Calculated properties

crystal	case	functional	remark	⁶⁷Zn C_Q [MHz]	EFG tensor asymmetry
amorphous InGaZnO4 of low density (4.75 g/cm³)	Zn atom (bonded to 4 O at 1.89 to 2.11 Å), defect-free, quenched sample 4	r²SCAN	such values missed their lab check; a learned potential made the glass	-31.1	0.73